Crystal, Space group, Case, Theory, Remark, Result
triclinic As2La6P3S, P-1, "substitutional Se impurity at the P site (SeP) (site 2 of 2), 1 in every 9 substituted", DFT-PBEsol, -, D(E) averaged from about 0.4 eV below to about 0.4 eV above E_F 0.254 states/eV per atom
Ta3W2Fe, P4/mmm, "Cu substituting for Fe, 1 in 4", r2SCAN+rVV10, -, D(E) averaged from about 0.4 eV below to about 0.4 eV above E_F 0.717 states/eV per atom; spin polarization near the Fermi level 13.59 %; net spin magnetic moment per cell 2.061 μ_B; largest local spin magnetic moment μ_spin 1.753 μ_B
tetragonal Ag2GeTe4Zn, I-42m, "neutral Zn vacancy defect (VZn), 32-atom host supercell", DFT-PBEsol, -, D(E) averaged from about 0.4 eV below to about 0.4 eV above E_F 0.386 states/eV per atom
Ga3Al3N4P2, P3m1, "neutral Ga-on-P antisite (site 1 of 2), 36-atom cell", DFT-r2SCAN, -, D(E) averaged from about 0.4 eV below to about 0.4 eV above E_F 0.078 states/eV per atom
NiAs-type SeTi, -, "substitutional Li impurity at the Ti site (LiTi), 1 in every 18 substituted", HSE12s, -, D(E) averaged from about 0.4 eV below to about 0.4 eV above E_F 0.495 states/eV per atom
orthorhombic ordered YAs0.75Sb0.25, Cmmm, "substitutional S impurity at the As site (SAs) (site 1 of 2), 1 in every 12 substituted", DFT-HSE06, -, D(E) averaged from about 0.4 eV below to about 0.4 eV above E_F 0.104 states/eV per atom
tetragonal Pd3Te4, I4_1/amd, "substitutional Cu impurity at the Pd site (CuPd) (4-fold site), 1 in every 12 substituted", DFT-HSE06, -, D(E) averaged from about 0.4 eV below to about 0.4 eV above E_F 0.441 states/eV per atom
rhombohedral AsB5Ga3N7, R3m, "substitutional Be impurity at the B site (BeB) (site 3 of 5), 20% Be substitution", HSE06+D3(BJ), -, D(E) averaged from about 0.4 eV below to about 0.4 eV above E_F 0.106 states/eV per atom
monoclinic Ir2Ni3Pt2, C2/m, -, DFT-PBEsol, -, D(E) averaged from about 0.4 eV below to about 0.4 eV above E_F 1.507 states/eV per atom; spin polarization near the Fermi level -11.29 %; largest local spin magnetic moment μ_spin 0.495 μ_B
monoclinic Ag4GaSn, C2/m, "neutral Ag vacancy defect (VAg) (next to 7 Ag, 1 Ga and 4 Sn), 24-atom host supercell", DFT-PBEsol, -, D(E) averaged from about 0.4 eV below to about 0.4 eV above E_F 0.285 states/eV per atom
rhombohedral ordered W0.875Mo0.125, R-3m, "neutral W vacancy defect (VW) (site 2 of 3), 32-atom host supercell", r2SCAN+D3(BJ)+SOC, doubtful, D(E) averaged from about 0.4 eV below to about 0.4 eV above E_F 0.405 states/eV per atom
tetragonal CoIrTi4, P4/mmm, "substitutional Mg impurity at the Ti site (MgTi) (next to 4 Co, 1 Ir and 9 Ti), 1 in every 16 substituted", DFT-r2SCAN, -, D(E) averaged from about 0.4 eV below to about 0.4 eV above E_F 0.688 states/eV per atom; spin polarization near the Fermi level -1.11 %; net spin magnetic moment per cell 4.832 μ_B; largest local spin magnetic moment μ_spin 1.251 μ_B
tetragonal HfSi4Ta4V, P4/m, -, DFT (LDA), -, D(E) averaged from about 0.4 eV below to about 0.4 eV above E_F 0.547 states/eV per atom
orthorhombic FeIrNbNi, Pmmm, "substitutional Pd impurity at the Ni site (PdNi), 1 in every 8 substituted", DFT-r2SCAN, -, D(E) averaged from about 0.4 eV below to about 0.4 eV above E_F 0.469 states/eV per atom; spin polarization near the Fermi level -43.04 %; net spin magnetic moment per cell 14.73 μ_B; largest local spin magnetic moment μ_spin 2.562 μ_B
Fe3Ge, Fm-3m, "Ag substituting for Fe (next to 4 Fe and 4 Ge), 16.7% Ag", LDA (VWN), -, D(E) averaged from about 0.4 eV below to about 0.4 eV above E_F 0.800 states/eV per atom; spin polarization near the Fermi level -24.18 %; net spin magnetic moment per cell 9.303 μ_B; largest local spin magnetic moment μ_spin 2.462 μ_B
rock salt NpTe, -, "substitutional Zr impurity at the Np site (ZrNp), 1 in every 16 substituted", DFT (LDA), -, D(E) averaged from about 0.4 eV below to about 0.4 eV above E_F 3.404 states/eV per atom; spin polarization near the Fermi level 84.57 %; net spin magnetic moment per cell 66.28 μ_B; largest local spin magnetic moment μ_spin 3.878 μ_B